Formula  System  Functional  Remark  Backward reaction barrier [eV]
Si(100)-(2×1), with one Br on each dimer atom  etch step (*Si)2(*SiBr)SiBr + H(g) → Si-H-Si, with the radical bridging the two atoms whose bond has parted (H• breaking the Si-Si back bond), 1.18 nm² cell  HSE06-D3(BJ)//r²SCAN+rVV10 with a CCSD(T) cluster correction  this method missed its lab check on barriers; semilocal DFT tends to lower or remove radicals' barriers; the saddle covers only a later part of the step; the saddle covers only part of the step  0.29